First-principles data

CuIrS2 [R-3m], (11-20) surface, 7.1 Å film by HSE06 hybrid DFT -> VBM depth below vacuum 5.7 eV